CdKCO$_{3}$F (space group P-6c2), Vac$_{Cd}^{0}$ center, 42-atom supercell, referenced to the pure elements / SevenNet-l3i5 (machine-learned potential) / defect formation energy 4.28 eV
Co$_{3}$Fe$_{5}$B$_{4}$ (space group Cm) / r²SCAN / unit cell dimension a 7.130 Å / lattice parameter b 4.189 Å / c-axis length 7.169 Å
Sc$_{4}$GaC$_{2}$Bi (space group P-6m2) / GGA-PBEsol / electronic density of states near the Fermi level (within about 0.4 eV) 0.433 states/eV per atom
Mo$_{3}$Hf$_{2}$Ge$_{4}$ (space group P2$_{1}$/c) / r²SCAN / electronic density of states near the Fermi level (within about 0.4 eV) 0.585 states/eV per atom
HfSeTe (space group P2$_{1}$/m) / LDA / electronic density of states near the Fermi level (within about 0.2 eV) 0.143 states/eV per atom
Cu$_{2}$La$_{2}$O$_{5}$ (space group Pbam), vanadium on the La site, on 1 of 8 sublattice sites / GGA-PBEsol / electronic density of states near the Fermi level (within about 0.4 eV) 0.280 states/eV per atom
silver astatide (space group F-43m), (110)-oriented surface, 7.0 Å thin film / HSE / theoretical bandgap 2.34 eV
Sc3SiTe2 (space group C2/m), I substituting for Te (site 2 of 3), 1 in 12 / r²SCAN / unit cell dimension a 7.019 Å / lattice parameter b 12.19 Å / c-axis length 7.145 Å / average nearest-neighbor distance at the 6-coordinate dopant site 3.111 Å / ΔV$_{atom}$/V$_{atom}$ 0.517 %
Ti3GaN (space group P4/mbm), (100) surface, 11.3 Å film / r2SCAN+SOC / electronic density of states near the Fermi level (within about 0.2 eV) 0.910 states/eV per atom
Zn$_{2}$Cd$_{5}$STe$_{6}$ (space group P1) / r²SCAN / unit cell dimension a 4.475 Å / lattice parameter b 7.727 Å / c-axis length 13.45 Å
PdCu3 (space group I4/mmm), (100) surface, 7.4 Å film / GGA-PBEsol / work function Φ 4.82 eV
ZnRh$_{2}$Ta (space group I4/mmm), (100)-oriented surface, 4.1 Å thin film / HISS+SOC / theoretical bandgap 0.00 eV
Ir2Co3Ag (space group P3m1), (11-20) surface, 8.0 Å film / GGA-PBEsol / work function Φ 4.62 eV
Sc$_{3}$Te$_{4}$ (space group Pbam), Vac$_{Te}^{0}$ center (4-fold site), 28 atoms per supercell / r²SCAN / electronic density of states near the Fermi level (within about 0.4 eV) 0.499 states/eV per atom
TiLiSi$_{2}$O$_{6}$ clinopyroxene (space group C2/c), (001)-oriented surface, 9.9 Å thin film / r²SCAN / electron affinity 4.81 eV
Rh$_{12}$Zr$_{3}$Sc (space group P4/mmm), Ti$_{Zr}$ center (site 2 of 2), on 1 of 6 sublattice sites / r²SCAN / unit cell dimension a 3.908 Å / c-axis length 15.64 Å / average nearest-neighbor distance at the 12-coordinate dopant site 2.723 Å / ΔV$_{atom}$/V$_{atom}$ -0.980 %